{"compound": "monoclinic ScMo2O6", "space_group": "P21", "method": "r2SCAN+U", "bulk modulus [GPa]": 215}
{"compound": "rhombohedral Ti3Cr2Tc2", "space_group": "R-3m", "system": "(01-12) surface plane", "method": "DFT-r2SCAN", "surface energy [J/m²]": 2.52}
{"compound": "tetragonal Ta2FeOsAl2", "space_group": "P4/mmm", "method": "DFT-r2SCAN", "remark": "the magnetic order is undecided", "net moment [μB per atom]": 0.33}
{"compound": "cubic BiRuS", "space_group": "P213", "system": "(201) surface plane", "method": "DFT-r2SCAN", "work function [eV]": 4.63}
{"compound": "orthorhombic Mn9Si2B8", "space_group": "Immm", "method": "DFT-r2SCAN", "density [g/cm³]": 6.35, "cohesive energy [eV/atom]": 5.00, "states at Fermi level [per eV per atom]": 0.373}
{"compound": "orthorhombic Tl2GeO3", "space_group": "Cmc21", "method": "DFT-HSE06", "complexity factor of the electrons in HSE06": 3.9, "electron mass in HSE06, in the lightest direction [mₑ]": 0.34, "electron mass in HSE06, in the heaviest direction [mₑ]": 0.55, "least vertical distance from the electrons' band to the next, near its edge, in HSE06 [eV]": 0.97, "assured complexity factor of the electrons in HSE06": 3.9, "assured density-of-states mass of the electrons in HSE06 [mₑ]": 1.06}
{"compound": "tetragonal Li17Mg18Ni4", "space_group": "I4/mmm", "method": "DFT-r2SCAN", "volume [Å³ per atom]": 18.7}
{"compound": "triclinic ordered Sr1.25Ca0.75Nb2SiO7", "space_group": "P1", "method": "DFT-r2SCAN", "density [g/cm³]": 4.87, "cohesive energy [eV/atom]": 6.46}
{"compound": "M-yttrium niobate", "system": "(010) surface plane", "method": "DFT (LDA)", "surface energy [J/m²]": 0.92}
{"compound": "titanium nitride", "system": "(100) surface plane", "method": "DFT (LDA)", "work function [eV]": 3.19, "experimental value": "TiN (Fm-3m): work function 4.7 eV"}
{"compound": "orthorhombic Ni5Ir2Al5Si3", "space_group": "Pmm2", "method": "DFT-r2SCAN", "bulk modulus [GPa]": 192}
{"compound": "triclinic Ba18Y11IrMo6O54", "space_group": "P-1", "method": "DFT-r2SCAN", "volume [Å³ per atom]": 15.2}